Calculated properties

Calculations on In2 La1 Pd1 Si1 (I4mm, No. 107) with SCAN (remark: doubtful: it includes the strain energy of another functional's geometry) yield a formation energy of -0.73 eV/atom.
With SOGGA, we obtain for IrAu3 (Pm-3m) a density of states within about 0.2 eV of the Fermi level of 0.740 states/eV per atom and a mean Fermi velocity of 3.792 10⁵ m/s.
With DFT-PBEsol, we obtain for Ge1 O6 Pb1 Se1 (P312, No. 149) (under uniaxial strain of +1.5% in the [0001] direction) a volume of 12.9 Å³/atom.
With LDA (VWN), we obtain for Ca1 Ir5 (P6/mmm, No. 191) (fixed CaCo5 cell) a density of states within about 0.2 eV of the Fermi level of 0.998 states/eV per atom.
With hybrid DFT (HSE06), we obtain for Ba1 Hf1 N2 O8 (P-3m1, No. 164) an electron effective mass of 0.73 m_e.
Calculations on Au3InSb2 (Cmcm) with DFT (r2SCAN) yield a formation energy of -0.11 eV/atom.
Calculations on Al5 Ir1 Ta2 (C2/m, No. 12) with hybrid DFT (HSE06) yield a bulk modulus of 163 GPa.
Calculations on niobium oxide dichloride (C2/m, No. 12) with SCAN+rVV10 yield a volume of 20.0 Å³/atom.
With DFT (r2SCAN), we obtain for As2 Co1 W1 (P63/mmc, No. 194) (fixed CoWP2 cell) a density of states within about 0.2 eV of the Fermi level of 0.419 states/eV per atom.
With hybrid DFT (HSE06), we obtain for Al6 Co1 Fe1 Ru4 (Amm2, No. 38) (remark: not the ground state; doubtful) a volume of 13.0 Å³/atom.
Calculations on Ba2GeSe4 (P21/m) (+3% biaxial strain in the (100) plane, other dimensions held) with DFT (r2SCAN) yield a hole mass (harmonic mean over directions) of 0.630 m_e and a mean in-plane stress, positive in tension of 1.734 GPa.
With MACE-MPA-0 (machine-learned potential), we obtain for Cu2 Fe1 Ni1 (I-4m2, No. 119) a bulk modulus of 169 GPa.